First-principles data

| compound | symmetry | case | theory | EA [eV] | lab value |
|---|---|---|---|---|---|
| Ba2SrO3 | P-3m1 | (10-11) slab, terminated by a half layer of Ba, with O and Sr beneath, from the bulk band edges | HSE06 hybrid DFT | -0.02 | - |
| cesium strontium fluoride | Pm-3m | (100) slab, terminated by a half layer of CsF, with SrF2 beneath, from the bulk band edges | HSE06 hybrid DFT | -0.18 | - |
| SrV(AsO4)2 | C2/m | (001) slab, terminated by a half layer of Sr, with O beneath, from the bulk band edges | r²SCAN+U | 3.07 | - |
| cesium tin(IV) iodide double perovskite | - | (110) slab, terminated by a half layer of I, with Cs2SnI2 beneath, from the bulk band edges | r²SCAN+rVV10 | 5.94 | - |
| BaCaCo2F8 | P-1 | (110) slab, terminated by 2 F, with F beneath, from the bulk band edges | HSE06 hybrid DFT | 1.78 | - |
| Cu2CdSiTe2Se2 | Fmm2 | (111) slab, terminated by a half layer of Cd, with Se beneath, from the bulk band edges | r²SCAN+rVV10 | 4.53 | - |
| ilmenite-type lithium niobate | - | (10-17) slab, O-terminated, with a half layer of Li, O and Nb2O2 beneath, from the bulk band edges | HSE06 hybrid DFT | 2.91 | LiNbO3 (R3c): electron affinity = 1.5 eV |
| hexacelsian (barium aluminosilicate) | P-3 | (10-10) slab, terminated by a half layer of BaO2, with AlSiO beneath, from the bulk band edges | r2SCAN meta-GGA | 2.30 | - |
| Ca2MgSb2 | Cmc2_1 | (010) slab, Ca-terminated, with Sb beneath, from the bulk band edges | r²SCAN+rVV10 | 2.69 | - |
| C10H12MnN2O6 | C2/c | (100) slab, terminated by a half layer of H, with H beneath, from the bulk band edges | r²SCAN+rVV10 | 0.98 | - |
| MgCdS2 | P-4m2 | (001) slab, terminated by a half layer of Cd, with S and Mg beneath, from the bulk band edges | r2SCAN meta-GGA | 3.57 | - |
| copper vanadium selenide | P-43m | (111) slab, V-terminated, with 3 Se beneath, from the bulk band edges | r2SCAN meta-GGA | 3.44 | - |
| CdGa4As4S | R3m | (01-120) slab, S-terminated, with CdGa4As4 beneath, from the bulk band edges | HSE06 hybrid DFT | 4.15 | - |
| Ru2HfSi | Fm-3m | (100) slab, terminated by a half layer of Ru, with HfSi beneath, from the bulk band edges | r2SCAN meta-GGA | 2.91 | - |
| SrInF5 | C2/c | (11-2) slab, F-terminated, with F and F beneath, from the bulk band edges | HSE06 hybrid DFT | 3.03 | - |
| Mg5CoO6 | C2/m | (111) surface, ending in Mg2O2 over MgCoO2, from the bulk band edges | r²SCAN+U | 1.30 | - |
| FeAl2F9 | P-3m1 | (01-11) slab, terminated by a half layer of F, with FeAl2F6 beneath, from the bulk band edges | HSE06 hybrid DFT | 6.73 | - |
| ilmenite-type magnesium titanate | - | (0001) slab, Mg-terminated, with 3 O beneath, from the bulk band edges | r2SCAN meta-GGA | 2.00 | - |
| Cu3In2GaSe6 | C2 | (001) surface, ending in Se over CuIn, from the bulk band edges | HSE06 hybrid DFT | 4.63 | - |
| Ba3CaRuO6 | R-3c | (10-11) slab, Ba-terminated, with O beneath, from the bulk band edges | r2SCAN meta-GGA | 1.92 | - |
| Ba2GeSb4S10 | P4_2/mbc | (001) slab, terminated by 2 S, with Sb4S2 beneath, from the bulk band edges | r²SCAN+rVV10 | 4.39 | - |
| Ca2Ge3O8 | C2/m | (31-1) slab, terminated by 2 O, with Ge beneath, from the bulk band edges | r2SCAN meta-GGA | 3.22 | - |
| RbNb4Br11 | Pmma | (001) surface, ending in half a plane of Rb over Br, from the bulk band edges | r²SCAN+rVV10 | 3.89 | - |
| Ca3TeO6 | P21/c | (10-1) surface, ending in O over O, O and Ca, from the bulk band edges | r2SCAN meta-GGA | 2.26 | - |
| C8H12CoN2O4S | Pmc2_1 | (100) slab, H-terminated, with N beneath, from the bulk band edges | r²SCAN+rVV10 | 3.58 | - |
| CoGa2F9 | C2/m | (110) surface, ending in half a plane of F over GaF, from the bulk band edges | HSE06 hybrid DFT | 8.14 | - |
| C8H8Cu2N8 | P21/c | (10-2) surface, ending in N (out of CNH) over CH (out of CNH) and H, from the bulk band edges | HSE06 hybrid DFT | 2.74 | - |
| Zr2SeS3 | C2/m | (201) slab, S-terminated, with S, Zr, S and Zr beneath, from the bulk band edges | HSE06 hybrid DFT | 5.52 | - |
| TiSe3 | P21/m | (100) surface, ending in Se over Ti, from the bulk band edges | r²SCAN+rVV10 | 4.58 | - |
| pyroxmangite (manganese metasilicate) | - | (01-1) slab, terminated by O (out of MnSiO4), with Mn, O, MnSiO3 (out of MnSiO4), O, MnSi, MnO2, 2 O, MnSi2O2, O, MnO3 and MnSi2 beneath, from the bulk band edges | r²SCAN+U | 2.98 | - |
| Sr2(O2)F2 | C2/m | (001) slab, F-terminated, with Sr beneath, from the bulk band edges | r2SCAN meta-GGA | 1.35 | - |
| BaSrHf2O6 | I-42m | (110) slab, O-terminated, with Hf2O2 beneath, from the bulk band edges | HSE06 hybrid DFT | 0.97 | - |